First-principles data

tetragonal Ti<sub>2</sub>Ta<sub>2</sub>NbCo<sub>5</sub> (P4/mmm) by DFT (r2SCAN) → calculated band gap 0.0 eV
hexagonal NbSiC<sub>2</sub> (P6<sub>3</sub>mc) by PET-MAD-S 1.6 (machine-learned potential) → shear modulus (Hill average) 80.17 GPa, Young's modulus (Hill average) 211.7 GPa, elastic constant C11 320.9 GPa, elastic constant C12 76.17 GPa, elastic constant C13 173.1 GPa, elastic constant C33 298.5 GPa
hexagonal Cu<sub>2</sub>SnBi (P-6m2) by DFT (PBE) (remark: doubtful: it includes the strain energy of another functional's geometry) → formation energy 0.1 eV/atom
PdNi3 (P4/mmm) by PW91 → calculated band gap 0.0 eV